Computed values

[detailed balance with unit sticking on rev-vdW-DF2] N2 adsorbed on Al/Ru-terminated RuAl(110) (remark: this method missed its lab check on binding energies): common logarithm of the desorption rate coefficient k_des in s⁻¹ at 200 °C = 6.0, common logarithm of the desorption rate coefficient k_des in s⁻¹ at 300 °C = 7.5, common logarithm of the desorption rate coefficient k_des in s⁻¹ at 400 °C = 8.6